Relaxed structures from a DFT study of the ligand transfer F* + Al(CH3)3 → CH3* + AlF(CH3)2, which hands CH3 to a top Sc atom (originally bonded to 5 F; already with 1 CH3 in place of as many F) on ScF3(100) at its fivefold site

They can include metastable forms and reference structures, such as a clean host or a free molecule. Learned potentials proposed many of the starting structures, and made any amorphous part.

A slab (CF89H3Sc30), relaxed in r2SCAN+rVV10 with the first 35 atoms held:
123
Lattice="12.7155 0 0 0 12.7155 0 0 0 30" pbc="T T F"
F 8.837 1.39 6.002
F 1.21 3.934 6.002
F 6.298 6.477 6
F 11.379 9.02 6.001
F 3.749 11.561 6.002
Sc 8.912 1.263 7.825
Sc 1.282 3.806 7.824
Sc 6.368 6.349 7.822
Sc 11.455 8.892 7.823
Sc 3.825 11.435 7.824
F 10.866 0.598 7.906
F 0.639 1.844 7.917
F 3.237 3.141 7.907
F 5.725 4.387 7.915
F 8.323 5.684 7.906
F 10.812 6.931 7.918
F 0.694 8.227 7.902
F 3.183 9.474 7.919
F 5.78 10.771 7.904
F 8.268 12.017 7.918
F 4.487 0.663 8.087
F 6.963 1.904 8.101
F 9.573 3.205 8.089
F 12.049 4.447 8.099
F 1.943 5.748 8.091
F 4.419 6.989 8.096
F 7.029 8.292 8.088
F 9.506 9.533 8.1
F 12.117 10.835 8.087
F 1.877 12.076 8.102
Sc 0.005 0.001 8.293
Sc 5.091 2.544 8.293
Sc 10.177 5.087 8.293
Sc 2.548 7.63 8.292
Sc 7.634 10.173 8.293
F 8.982 1.202 9.971
F 1.315 3.694 9.976
F 6.414 6.173 9.968
F 11.503 8.759 9.974
F 3.917 11.317 9.983
F 12.665 0.164 10.203
F 5.028 2.7 10.205
F 10.122 5.234 10.217
F 2.472 7.775 10.208
F 7.531 10.301 10.205
F 6.963 8.286 11.768
Sc 8.908 1.258 11.947
Sc 1.276 3.806 11.928
Sc 6.374 6.374 11.914
Sc 11.455 8.893 11.923
F 12.078 10.811 11.933
Sc 3.83 11.446 11.933
F 4.443 0.65 11.998
F 6.977 1.888 12.013
F 9.523 3.198 12.008
F 12.072 4.429 12.041
F 1.887 5.735 11.997
F 4.444 6.966 11.997
F 9.53 9.516 12.039
F 8.304 12.044 12.014
F 1.911 12.056 11.967
F 3.184 3.208 12.149
F 10.83 0.644 12.193
F 0.671 1.898 12.235
F 5.762 4.463 12.244
F 8.278 5.765 12.223
F 10.845 6.993 12.244
F 0.645 8.285 12.217
F 3.221 9.534 12.209
Sc 5.095 2.555 12.257
Sc 10.175 5.077 12.289
Sc 2.555 7.624 12.265
Sc 7.631 10.158 12.254
F 5.737 10.843 12.294
Sc 0.01 12.701 12.254
F 8.845 1.355 13.962
F 1.259 3.944 14.001
F 6.328 6.599 13.997
F 11.405 9.116 13.988
F 3.706 11.597 14.01
F 7.478 9.339 14.095
F 5.01 2.455 14.213
F 2.643 7.5 14.221
F 0.094 12.475 14.2
F 10.223 4.966 14.26
F 8.051 11.663 14.632
Sc 8.677 0.657 15.824
F 10.623 0.099 15.892
H 8.652 3.296 15.865
Sc 1.265 3.763 15.909
Sc 6.374 6.399 15.907
Sc 11.448 8.889 15.888
Sc 7.618 10.184 15.925
Sc 3.746 11.44 15.918
F 6.829 1.442 16.032
F 0.53 1.904 15.965
H 10.396 2.71 15.954
F 5.814 4.476 16.027
F 0.589 8.188 16.025
F 10.814 7.041 16.113
F 3.196 9.542 16.13
F 5.668 10.782 16.102
F 3.108 3.103 16.24
F 8.245 5.792 16.158
F 9.533 9.515 16.165
Sc 5.105 2.494 16.332
F 12.156 4.443 16.325
F 1.937 5.61 16.26
F 4.514 6.95 16.309
F 1.884 11.992 16.311
Sc 12.62 12.65 16.318
F 4.309 0.559 16.373
C 9.413 2.75 16.426
Sc 10.186 5.082 16.411
Sc 2.537 7.58 16.353
F 6.971 8.274 16.472
F 12.143 10.634 16.465
F 8.152 11.77 17.072
H 9.411 2.91 17.504
F 12.487 0.306 18.107
F 5.288 2.699 18.142
F 10.148 5.295 18.23
F 2.431 7.721 18.176

A slab (AlC4F89H12Sc30), relaxed in r2SCAN+rVV10 with the first 35 atoms held:
136
Lattice="12.7155 0 0 0 12.7155 0 0 0 30" pbc="T T F"
F 8.837 1.39 6.002
F 1.21 3.934 6.002
F 6.298 6.477 6
F 11.379 9.02 6.001
F 3.749 11.561 6.002
Sc 8.912 1.263 7.825
Sc 1.282 3.806 7.824
Sc 6.368 6.349 7.822
Sc 11.455 8.892 7.823
Sc 3.825 11.435 7.824
F 10.866 0.598 7.906
F 0.639 1.844 7.917
F 3.237 3.141 7.907
F 5.725 4.387 7.915
F 8.323 5.684 7.906
F 10.812 6.931 7.918
F 0.694 8.227 7.902
F 3.183 9.474 7.919
F 5.78 10.771 7.904
F 8.268 12.017 7.918
F 4.487 0.663 8.087
F 6.963 1.904 8.101
F 9.573 3.205 8.089
F 12.049 4.447 8.099
F 1.943 5.748 8.091
F 4.419 6.989 8.096
F 7.029 8.292 8.088
F 9.506 9.533 8.1
F 12.117 10.835 8.087
F 1.877 12.076 8.102
Sc 0.005 0.001 8.293
Sc 5.091 2.544 8.293
Sc 10.177 5.087 8.293
Sc 2.548 7.63 8.292
Sc 7.634 10.173 8.293
F 8.995 1.19 9.976
F 1.293 3.701 10.009
F 6.378 6.188 9.966
F 11.494 8.745 9.971
F 3.914 11.315 9.982
F 12.654 0.192 10.198
F 5.04 2.707 10.2
F 10.158 5.239 10.213
F 2.485 7.771 10.211
F 7.53 10.308 10.203
F 6.932 8.298 11.778
Sc 6.365 6.375 11.915
Sc 11.45 8.894 11.918
F 12.054 10.819 11.869
Sc 3.829 11.446 11.931
F 4.428 0.651 11.986
Sc 8.906 1.261 11.952
F 6.976 1.871 11.984
F 9.514 3.2 11.994
Sc 1.274 3.805 11.988
F 1.867 5.747 12.011
F 4.435 6.956 12.048
F 9.521 9.497 12.037
F 1.9 12.038 11.963
F 8.32 12.039 12.033
F 3.197 3.209 12.138
F 12.058 4.414 12.113
F 8.276 5.788 12.123
F 10.831 0.649 12.222
Sc 5.098 2.554 12.248
F 0.645 8.312 12.21
F 3.231 9.533 12.207
Sc 7.626 10.158 12.247
Sc 0.004 12.695 12.221
F 0.676 1.874 12.262
F 5.773 4.462 12.25
Sc 10.162 5.083 12.277
F 10.858 6.996 12.266
Sc 2.546 7.625 12.273
F 5.739 10.86 12.298
F 8.831 1.38 13.975
F 1.324 3.919 14.026
F 6.407 6.595 14.006
F 11.428 9.18 13.985
F 3.697 11.606 14.011
F 7.497 9.382 14.104
F 5.096 2.411 14.196
F 10.006 5.027 14.235
F 2.613 7.545 14.234
F 0.056 12.333 14.176
F 8.053 11.711 14.662
Sc 8.663 0.701 15.847
F 0.456 1.854 15.76
F 10.638 0.141 15.938
H 10.36 2.765 15.862
F 12.097 4.538 15.937
Sc 6.38 6.423 15.92
Sc 11.447 8.928 15.883
Sc 7.624 10.223 15.938
Sc 3.75 11.457 15.919
H 8.614 3.339 15.956
Sc 1.243 3.773 16.004
F 5.826 4.497 16.006
F 6.831 1.469 16.104
F 3.136 3.107 16.057
F 10.75 7.107 16.066
F 0.573 8.22 16.068
F 5.667 10.809 16.102
F 3.176 9.574 16.152
F 9.547 9.582 16.178
Sc 12.628 12.664 16.183
Sc 5.087 2.526 16.308
F 1.93 5.634 16.281
F 8.226 5.826 16.334
F 4.518 6.981 16.294
F 1.867 12.037 16.291
F 4.301 0.573 16.384
C 9.426 2.782 16.428
Sc 10.187 5.12 16.361
Sc 2.53 7.589 16.366
F 6.975 8.312 16.467
F 12.142 10.688 16.493
F 8.157 11.806 17.096
H 9.529 2.915 17.506
H 12.665 3.266 17.782
H 1.671 2.556 17.917
F 12.588 0.41 18.095
F 5.149 2.764 18.125
F 10.473 5.233 18.173
F 2.452 7.747 18.189
C 0.837 3.081 18.395
H 1.162 3.982 18.913
H 10.205 1.287 19.49
Al 0.047 1.591 19.537
H 10.591 2.968 19.841
C 10.896 1.936 20.042
H 2.294 0.52 20.208
C 1.329 0.68 20.698
H 0.965 12.415 21.021
H 10.703 1.751 21.103
H 1.537 1.249 21.609

A slab (AlC4F89H12Sc30), relaxed in r2SCAN+rVV10 with the first 35 atoms held:
136
Lattice="12.7155 0 0 0 12.7155 0 0 0 30" pbc="T T F"
F 8.837 1.39 6.002
F 1.21 3.934 6.002
F 6.298 6.477 6
F 11.379 9.02 6.001
F 3.749 11.561 6.002
Sc 8.912 1.263 7.825
Sc 1.282 3.806 7.824
Sc 6.368 6.349 7.822
Sc 11.455 8.892 7.823
Sc 3.825 11.435 7.824
F 10.866 0.598 7.906
F 0.639 1.844 7.917
F 3.237 3.141 7.907
F 5.725 4.387 7.915
F 8.323 5.684 7.906
F 10.812 6.931 7.918
F 0.694 8.227 7.902
F 3.183 9.474 7.919
F 5.78 10.771 7.904
F 8.268 12.017 7.918
F 4.487 0.663 8.087
F 6.963 1.904 8.101
F 9.573 3.205 8.089
F 12.049 4.447 8.099
F 1.943 5.748 8.091
F 4.419 6.989 8.096
F 7.029 8.292 8.088
F 9.506 9.533 8.1
F 12.117 10.835 8.087
F 1.877 12.076 8.102
Sc 0.005 0.001 8.293
Sc 5.091 2.544 8.293
Sc 10.177 5.087 8.293
Sc 2.548 7.63 8.292
Sc 7.634 10.173 8.293
F 9.001 1.191 9.969
F 1.34 3.685 10.019
F 6.427 6.212 9.961
F 11.495 8.737 9.966
F 3.885 11.375 10.016
F 12.7 0.208 10.195
F 4.94 2.675 10.197
F 10.104 5.248 10.214
F 2.462 7.735 10.208
F 7.566 10.304 10.204
F 6.952 8.299 11.796
F 12.051 10.823 11.827
Sc 8.894 1.268 11.943
F 6.959 1.845 11.88
Sc 6.377 6.379 11.91
Sc 11.459 8.894 11.91
F 9.482 3.215 12.02
Sc 1.272 3.801 11.993
F 12.052 4.399 11.992
F 1.876 5.733 12.038
F 4.443 6.955 12.016
Sc 3.828 11.439 11.989
F 4.401 0.661 12.126
F 5.778 4.466 12.128
F 3.234 9.513 12.14
F 9.529 9.49 12.056
F 1.892 12.033 12.08
F 8.349 12.035 12.056
F 10.828 0.69 12.162
Sc 5.104 2.56 12.23
F 8.286 5.795 12.227
F 0.65 8.308 12.214
Sc 7.635 10.161 12.249
F 5.761 10.874 12.235
Sc 12.705 12.7 12.205
F 0.689 1.87 12.285
F 3.192 3.219 12.276
Sc 10.178 5.083 12.281
F 10.869 6.994 12.254
Sc 2.554 7.619 12.271
F 8.801 1.382 13.973
F 1.108 3.976 14.04
F 6.323 6.573 14.004
F 11.437 9.185 13.976
F 5.429 2.599 14.148
F 7.468 9.422 14.124
F 3.792 11.382 14.056
F 12.539 12.346 14.147
F 2.629 7.551 14.233
F 10.236 4.998 14.251
F 8.008 11.755 14.695
F 3.214 3.245 15.683
F 0.383 1.885 15.778
H 10.357 2.787 15.812
F 4.312 0.687 15.877
Sc 8.638 0.728 15.86
H 8.62 3.382 15.939
Sc 6.393 6.464 15.92
Sc 11.449 8.94 15.873
F 1.821 12.104 15.937
Sc 1.29 3.768 15.988
Sc 7.608 10.255 15.966
Sc 3.743 11.495 16.009
F 10.605 0.175 16.068
F 8.272 5.867 16.13
F 10.817 7.1 16.098
F 0.582 8.246 16.058
Sc 12.6 12.671 16.133
Sc 5.093 2.578 16.202
F 5.864 4.545 16.186
F 3.149 9.595 16.199
F 9.542 9.585 16.158
F 5.673 10.85 16.218
F 6.845 1.519 16.252
F 12.157 4.479 16.343
F 1.939 5.635 16.287
F 4.524 7.013 16.298
C 9.434 2.812 16.392
Sc 10.212 5.134 16.39
Sc 2.536 7.613 16.365
F 6.985 8.331 16.497
F 12.137 10.698 16.484
F 8.178 11.822 17.124
H 2.167 2.255 17.386
H 9.552 2.945 17.468
H 3.693 0.134 17.92
F 4.747 2.531 18.018
F 0.207 0.186 18.092
H 0.615 2.888 18.168
F 10.132 5.331 18.216
F 2.43 7.722 18.193
H 2.61 11.365 18.164
C 1.665 2.596 18.294
C 3.066 12.264 18.603
H 2.256 3.364 18.789
Al 1.57 0.778 19.182
H 3.714 11.931 19.416
C 0.938 0.653 21.017
H 0.027 1.236 21.18
H 0.718 12.337 21.307
H 1.681 1.027 21.728

A slab (AlC4F89H12Sc30), relaxed in r2SCAN+rVV10 with the first 35 atoms held:
136
Lattice="12.7155 0 0 0 12.7155 0 0 0 30" pbc="T T F"
F 8.837 1.39 6.002
F 1.21 3.934 6.002
F 6.298 6.477 6
F 11.379 9.02 6.001
F 3.749 11.561 6.002
Sc 8.912 1.263 7.825
Sc 1.282 3.806 7.824
Sc 6.368 6.349 7.822
Sc 11.455 8.892 7.823
Sc 3.825 11.435 7.824
F 10.866 0.598 7.906
F 0.639 1.844 7.917
F 3.237 3.141 7.907
F 5.725 4.387 7.915
F 8.323 5.684 7.906
F 10.812 6.931 7.918
F 0.694 8.227 7.902
F 3.183 9.474 7.919
F 5.78 10.771 7.904
F 8.268 12.017 7.918
F 4.487 0.663 8.087
F 6.963 1.904 8.101
F 9.573 3.205 8.089
F 12.049 4.447 8.099
F 1.943 5.748 8.091
F 4.419 6.989 8.096
F 7.029 8.292 8.088
F 9.506 9.533 8.1
F 12.117 10.835 8.087
F 1.877 12.076 8.102
Sc 0.005 0.001 8.293
Sc 5.091 2.544 8.293
Sc 10.177 5.087 8.293
Sc 2.548 7.63 8.292
Sc 7.634 10.173 8.293
F 8.919 1.221 9.976
F 1.314 3.724 9.964
F 6.435 6.168 9.963
F 11.536 8.832 10.01
F 3.853 11.339 10.028
F 0.021 0.043 10.2
F 5.064 2.695 10.209
F 10.107 5.185 10.217
F 2.443 7.81 10.2
F 7.548 10.304 10.2
F 6.957 8.285 11.782
Sc 1.272 3.822 11.914
Sc 6.37 6.372 11.908
F 4.437 6.952 11.91
F 4.399 0.677 11.992
F 10.835 0.673 12.003
Sc 8.899 1.257 11.954
F 1.835 5.755 11.965
Sc 11.455 8.889 11.983
F 9.527 9.51 12.014
Sc 3.833 11.453 12.004
F 8.318 12.039 12.048
F 0.716 1.895 12.08
F 6.968 1.863 12.118
F 9.479 3.206 12.052
F 3.192 3.267 12.134
F 12.056 4.389 12.071
F 10.873 6.964 12.144
F 12.06 10.825 12.149
Sc -0.001 0.014 12.217
F 5.781 4.46 12.246
F 8.277 5.785 12.236
Sc 2.56 7.628 12.238
Sc 7.634 10.151 12.246
F 5.753 10.852 12.23
F 1.893 12.029 12.165
Sc 5.083 2.56 12.264
Sc 10.166 5.079 12.292
F 0.662 8.318 12.276
F 3.237 9.528 12.267
F 9.024 1.285 13.982
F 1.242 3.843 14.013
F 6.289 6.621 13.993
F 11.247 8.908 14.032
F 7.484 9.4 14.113
F 3.911 11.623 14.066
F 12.566 0.29 14.166
F 4.963 2.488 14.219
F 2.742 7.278 14.155
F 10.217 5.037 14.269
F 8.028 11.723 14.692
H 8.673 3.345 15.718
F 3.206 9.498 15.746
F 0.624 8.167 15.759
F 12.234 10.778 15.818
Sc 8.669 0.693 15.86
Sc 1.262 3.808 15.93
Sc 6.366 6.423 15.903
F 1.853 12.159 15.855
F 6.821 1.47 15.997
F 5.807 4.498 16.02
Sc 11.481 8.919 15.977
Sc 7.623 10.22 15.961
Sc 3.743 11.43 16.012
Sc 12.641 0.006 16.147
H 10.381 2.763 16.062
F 10.638 0.202 16.203
F 8.236 5.834 16.187
F 10.818 7.08 16.231
Sc 2.55 7.603 16.212
F 9.556 9.599 16.207
F 5.671 10.781 16.22
F 0.496 1.971 16.311
Sc 5.091 2.506 16.326
F 3.092 3.123 16.253
F 12.145 4.492 16.283
F 1.938 5.627 16.309
F 4.302 0.585 16.398
C 9.344 2.818 16.398
Sc 10.175 5.136 16.421
F 4.516 6.965 16.363
F 6.981 8.291 16.468
F 8.153 11.815 17.121
H 9.206 3.04 17.456
H 2.455 10.409 17.578
H 0.195 9.076 17.756
F 2.324 7.988 18.007
F 5.289 2.725 18.138
H 11.378 10.078 18.077
F 0.091 12.419 18.114
H 2.857 12.094 18.23
F 10.177 5.228 18.254
C 2.605 11.05 18.45
C 12.27 9.582 18.486
H 3.365 10.597 19.086
H 11.95 8.837 19.216
Al 0.726 11.073 19.199
C 0.465 11.634 21.044
H 12.124 11.788 21.282
H 0.984 12.57 21.268
H 0.841 10.889 21.751

A slab (C2F88H6Sc30), relaxed in r2SCAN+rVV10 with the first 35 atoms held:
126
Lattice="12.7155 0 0 0 12.7155 0 0 0 30" pbc="T T F"
F 8.837 1.39 6.002
F 1.21 3.934 6.002
F 6.298 6.477 6
F 11.379 9.02 6.001
F 3.749 11.561 6.002
Sc 8.912 1.263 7.825
Sc 1.282 3.806 7.824
Sc 6.368 6.349 7.822
Sc 11.455 8.892 7.823
Sc 3.825 11.435 7.824
F 10.866 0.598 7.906
F 0.639 1.844 7.917
F 3.237 3.141 7.907
F 5.725 4.387 7.915
F 8.323 5.684 7.906
F 10.812 6.931 7.918
F 0.694 8.227 7.902
F 3.183 9.474 7.919
F 5.78 10.771 7.904
F 8.268 12.017 7.918
F 4.487 0.663 8.087
F 6.963 1.904 8.101
F 9.573 3.205 8.089
F 12.049 4.447 8.099
F 1.943 5.748 8.091
F 4.419 6.989 8.096
F 7.029 8.292 8.088
F 9.506 9.533 8.1
F 12.117 10.835 8.087
F 1.877 12.076 8.102
Sc 0.005 0.001 8.293
Sc 5.091 2.544 8.293
Sc 10.177 5.087 8.293
Sc 2.548 7.63 8.292
Sc 7.634 10.173 8.293
F 8.999 1.205 9.985
F 1.343 3.708 10.002
F 6.42 6.245 9.969
F 11.51 8.817 9.978
F 3.957 11.315 9.964
F 12.616 0.139 10.202
F 4.98 2.673 10.202
F 10.111 5.17 10.222
F 2.45 7.782 10.203
F 7.506 10.254 10.207
F 1.882 11.991 11.754
F 6.983 1.835 11.915
F 1.838 5.752 11.95
Sc 6.348 6.353 11.919
Sc 11.433 8.92 11.932
Sc 3.796 11.421 11.91
Sc 8.939 1.256 11.961
Sc 1.292 3.808 11.978
F 4.406 6.914 11.98
F 9.481 9.45 12.005
F 11.999 10.858 12.032
F 4.387 0.647 12.062
F 12.056 4.375 12.095
F 6.91 8.286 12.056
F 8.369 12.027 12.075
F 10.886 0.753 12.167
F 0.776 1.871 12.167
Sc 5.122 2.518 12.211
F 3.242 3.235 12.247
F 9.47 3.212 12.166
F 5.805 4.414 12.181
F 8.273 5.797 12.188
F 10.885 6.99 12.159
F 0.637 8.35 12.221
F 3.255 9.494 12.181
F 5.721 10.886 12.236
Sc 0.045 0 12.257
Sc 10.177 5.1 12.293
Sc 2.522 7.615 12.26
Sc 7.612 10.177 12.265
F 8.724 1.164 13.982
F 1.324 3.991 14.017
F 6.195 6.443 13.983
F 11.308 9.1 13.997
F 3.551 11.501 13.975
F 0.694 12.435 14.118
F 5.343 2.371 14.204
F 2.531 7.445 14.215
F 7.612 10.159 14.235
F 10.165 5.208 14.262
F 10.988 12.68 14.784
F 12.535 2.096 14.959
H 10.235 3.087 15.638
H 8.423 3.305 15.693
Sc 9.474 0.723 15.792
Sc 0.949 3.571 15.913
Sc 6.171 6.373 15.893
Sc 11.359 9.119 15.914
Sc 3.563 11.374 15.892
Sc 12.685 0.281 15.983
F 5.522 4.474 16.034
F 4.209 0.583 16.07
Sc 4.846 2.52 16.13
F 0.427 8.248 16.076
F 2.966 9.5 16.091
C 9.307 2.91 16.19
F 2.961 3.139 16.184
F 8.044 5.797 16.196
F 10.626 7.27 16.235
F 6.805 8.24 16.165
F 9.498 9.781 16.24
F 5.46 10.815 16.185
F 8.041 12.163 16.248
F 11.942 4.482 16.348
F 1.675 5.507 16.27
F 4.327 6.93 16.319
Sc 2.313 7.461 16.342
F 12.146 10.891 16.312
Sc 10.048 5.303 16.402
Sc 7.441 10.19 16.367
F 1.815 12.113 16.501
F 0.832 1.884 17.076
H 9.355 3.097 17.263
F 6.058 2.166 17.459
C 11.004 0.57 17.611
H 10.106 0.025 17.96
H 10.976 1.557 18.079
H 11.793 0.024 18.154
F 9.951 5.282 18.233
F 2.282 7.64 18.166
F 7.464 10.119 18.195

A slab (AlC4F89H12Sc30), relaxed in r2SCAN+rVV10 with the first 35 atoms held:
136
Lattice="12.7155 0 0 0 12.7155 0 0 0 30" pbc="T T F"
F 8.837 1.39 6.002
F 1.21 3.934 6.002
F 6.298 6.477 6
F 11.379 9.02 6.001
F 3.749 11.561 6.002
Sc 8.912 1.263 7.825
Sc 1.282 3.806 7.824
Sc 6.368 6.349 7.822
Sc 11.455 8.892 7.823
Sc 3.825 11.435 7.824
F 10.866 0.598 7.906
F 0.639 1.844 7.917
F 3.237 3.141 7.907
F 5.725 4.387 7.915
F 8.323 5.684 7.906
F 10.812 6.931 7.918
F 0.694 8.227 7.902
F 3.183 9.474 7.919
F 5.78 10.771 7.904
F 8.268 12.017 7.918
F 4.487 0.663 8.087
F 6.963 1.904 8.101
F 9.573 3.205 8.089
F 12.049 4.447 8.099
F 1.943 5.748 8.091
F 4.419 6.989 8.096
F 7.029 8.292 8.088
F 9.506 9.533 8.1
F 12.117 10.835 8.087
F 1.877 12.076 8.102
Sc 0.005 0.001 8.293
Sc 5.091 2.544 8.293
Sc 10.177 5.087 8.293
Sc 2.548 7.63 8.292
Sc 7.634 10.173 8.293
F 9.034 1.187 9.971
F 1.355 3.696 10.006
F 6.46 6.3 9.975
F 11.501 8.738 9.969
F 3.925 11.333 9.976
F 12.611 0.208 10.194
F 4.907 2.653 10.188
F 10.099 5.215 10.22
F 2.471 7.77 10.206
F 7.523 10.213 10.218
F 6.986 1.897 11.831
F 12.067 10.825 11.838
Sc 8.911 1.272 11.927
Sc 6.374 6.351 11.927
Sc 11.459 8.909 11.917
Sc 3.815 11.434 11.928
F 1.909 12.073 11.901
F 4.462 0.632 12.048
Sc 1.284 3.804 11.985
F 12.072 4.442 11.988
F 1.93 5.728 12.005
F 4.464 6.995 11.981
F 9.523 9.5 12.021
F 9.527 3.191 12.097
F 5.755 4.431 12.051
F 8.295 12.07 12.06
F 0.662 1.892 12.237
Sc 5.106 2.535 12.199
F 8.283 5.751 12.209
F 0.643 8.275 12.219
F 6.987 8.265 12.201
F 3.198 9.537 12.176
F 5.721 10.817 12.241
Sc 0.007 12.701 12.243
F 10.806 0.651 12.283
F 3.202 3.177 12.277
Sc 10.195 5.093 12.296
F 10.842 7.01 12.268
Sc 2.558 7.62 12.266
Sc 7.638 10.182 12.288
F 8.593 1.291 13.971
F 1.153 3.997 14.003
F 6.212 6.197 13.988
F 11.445 9.246 13.965
F 3.668 11.561 14.009
F 0.165 12.361 14.147
F 5.4 2.418 14.156
F 2.696 7.567 14.218
F 10.207 4.991 14.266
F 7.753 10.343 14.252
F 3.252 3.126 15.608
F 10.702 0.347 15.669
H 9.126 3.397 15.704
F 0.591 1.909 15.825
F 6.989 8.185 15.802
Sc 8.818 0.977 15.885
Sc 6.378 6.31 15.892
F 10.858 7.142 15.935
Sc 11.491 9.01 15.87
Sc 3.761 11.433 15.923
Sc 1.339 3.776 15.974
F 0.622 8.271 16.052
Sc 5.084 2.5 16.152
F 5.845 4.389 16.206
F 2.035 5.649 16.15
F 8.264 5.777 16.232
F 3.203 9.558 16.154
F 5.656 10.834 16.152
Sc 12.669 0.029 16.29
F 4.394 0.593 16.252
F 6.925 1.688 16.306
F 12.206 4.529 16.276
F 9.603 9.542 16.256
Sc 10.297 5.256 16.419
F 4.564 6.94 16.363
Sc 2.562 7.591 16.357
Sc 7.591 10.055 16.379
F 1.941 12.079 16.422
F 12.155 10.757 16.476
C 9.513 2.94 16.623
H 10.598 2.857 16.679
F 8.24 11.968 16.661
H 9.027 3.29 17.532
F 1.854 3.379 17.904
F 4.484 2.795 18.04
F 7.373 9.603 18.14
F 10.316 5.571 18.222
F 2.427 7.676 18.181
C 12.131 0.522 18.34
H 11.122 0.162 18.58
H 12.163 1.593 18.573
H 0.098 0.024 19.04
H 2.559 0.517 19.025
Al 3.076 3.017 19.166
H 3.483 5.523 19.504
C 2.741 1.226 19.84
C 3.402 4.648 20.156
H 3.594 0.848 20.412
H 1.87 1.17 20.498
H 4.321 4.595 20.746
H 2.593 4.867 20.859

A slab (AlC4F89H12Sc30), relaxed in r2SCAN+rVV10 with the first 35 atoms held:
136
Lattice="12.7155 0 0 0 12.7155 0 0 0 30" pbc="T T F"
F 8.837 1.39 6.002
F 1.21 3.934 6.002
F 6.298 6.477 6
F 11.379 9.02 6.001
F 3.749 11.561 6.002
Sc 8.912 1.263 7.825
Sc 1.282 3.806 7.824
Sc 6.368 6.349 7.822
Sc 11.455 8.892 7.823
Sc 3.825 11.435 7.824
F 10.866 0.598 7.906
F 0.639 1.844 7.917
F 3.237 3.141 7.907
F 5.725 4.387 7.915
F 8.323 5.684 7.906
F 10.812 6.931 7.918
F 0.694 8.227 7.902
F 3.183 9.474 7.919
F 5.78 10.771 7.904
F 8.268 12.017 7.918
F 4.487 0.663 8.087
F 6.963 1.904 8.101
F 9.573 3.205 8.089
F 12.049 4.447 8.099
F 1.943 5.748 8.091
F 4.419 6.989 8.096
F 7.029 8.292 8.088
F 9.506 9.533 8.1
F 12.117 10.835 8.087
F 1.877 12.076 8.102
Sc 0.005 0.001 8.293
Sc 5.091 2.544 8.293
Sc 10.177 5.087 8.293
Sc 2.548 7.63 8.292
Sc 7.634 10.173 8.293
F 9.001 1.187 9.977
F 1.297 3.7 10.009
F 6.382 6.189 9.967
F 11.496 8.745 9.971
F 3.918 11.315 9.981
F 12.647 0.196 10.198
F 5.03 2.707 10.2
F 10.155 5.24 10.213
F 2.485 7.772 10.211
F 7.529 10.308 10.204
F 6.93 8.299 11.781
Sc 6.366 6.374 11.915
Sc 11.45 8.893 11.918
F 12.051 10.82 11.868
Sc 3.829 11.445 11.93
F 4.427 0.651 11.991
Sc 8.905 1.261 11.952
F 6.976 1.868 11.968
F 9.513 3.2 11.994
Sc 1.275 3.805 11.988
F 1.867 5.747 12.008
F 4.435 6.954 12.045
F 9.52 9.495 12.035
F 1.899 12.037 11.953
F 8.323 12.037 12.034
F 12.057 4.412 12.105
F 8.278 5.79 12.13
F 10.831 0.651 12.235
Sc 5.1 2.553 12.248
F 3.198 3.21 12.151
F 5.776 4.461 12.246
F 0.646 8.313 12.212
F 3.233 9.532 12.205
Sc 7.626 10.157 12.247
Sc 0.004 12.695 12.22
F 0.678 1.873 12.262
Sc 10.164 5.083 12.278
F 10.86 6.995 12.266
Sc 2.547 7.624 12.272
F 5.739 10.862 12.3
F 8.81 1.389 13.975
F 1.308 3.928 14.024
F 6.401 6.592 14.007
F 11.426 9.181 13.984
F 3.691 11.601 14.009
F 7.499 9.381 14.105
F 5.124 2.411 14.194
F 10.02 5.02 14.237
F 2.617 7.541 14.232
F 0.072 12.329 14.173
F 8.052 11.712 14.662
Sc 8.667 0.7 15.845
F 0.465 1.853 15.754
H 10.312 2.783 15.755
F 10.643 0.136 15.912
Sc 6.383 6.423 15.922
Sc 11.451 8.928 15.882
Sc 7.627 10.223 15.939
Sc 3.753 11.455 15.917
F 3.144 3.108 16.024
Sc 1.251 3.77 16.002
F 5.834 4.496 16.022
F 12.105 4.535 15.965
F 6.84 1.474 16.127
H 8.593 3.344 16.102
F 10.759 7.104 16.063
F 0.577 8.221 16.06
F 3.18 9.572 16.142
F 5.67 10.811 16.103
F 9.549 9.578 16.176
Sc 12.632 12.665 16.176
Sc 5.091 2.526 16.308
F 1.936 5.633 16.284
F 8.232 5.825 16.319
F 4.521 6.979 16.297
F 1.872 12.038 16.298
F 4.307 0.573 16.364
C 9.46 2.769 16.437
Sc 10.194 5.121 16.365
Sc 2.533 7.589 16.364
F 6.978 8.311 16.468
F 12.146 10.688 16.491
F 8.168 11.804 17.096
H 9.699 2.86 17.497
H 12.707 3.264 17.81
H 1.708 2.535 17.887
F 12.576 0.42 18.086
F 5.101 2.756 18.127
F 10.443 5.248 18.181
F 2.447 7.765 18.185
C 0.893 3.061 18.396
H 1.243 3.951 18.916
Al 0.137 1.56 19.545
H 10.304 1.241 19.693
H 10.697 2.938 19.949
H 2.431 0.505 20.074
C 11.026 1.917 20.167
C 1.474 0.596 20.598
H 1.147 12.298 20.848
H 10.911 1.774 21.245
H 1.69 1.095 21.548
